{"formula": "In₄Al₂AsSb₅", "sg": "P3m1, #156", "xc": "DFT-PBE", "lattice constant a [Å]": 4.541, "lattice constant c [Å]": 22.29}
{"formula": "Ag₇Cu₆Al", "sg": "Pm, #6", "xc": "DFT-PBEsol", "lattice constant a [Å]": 4.635, "lattice constant b [Å]": 4.410, "lattice constant c [Å]": 10.07}